Computed values

* MgZn2SSe2 (I-4m2), (100) surface, 9.9 Å film: r2SCAN electron affinity 3.47 eV
* PdRhTi4 (P4/mmm): mBEEF density of states within about 0.4 eV of the Fermi level 0.652 states/eV per atom
* ordered Ga0.75Al0.25P0.5Sb0.25As0.25 (P1): PBEsol volume 22.7 Å³/atom
* C3W4 (R-3m), W_i^0 center, in the carbon-rich limit, using a cell of 28 atoms: MS-B86bl (remark: doubtful: it includes the strain energy of another functional's geometry) defect formation energy 10.06 eV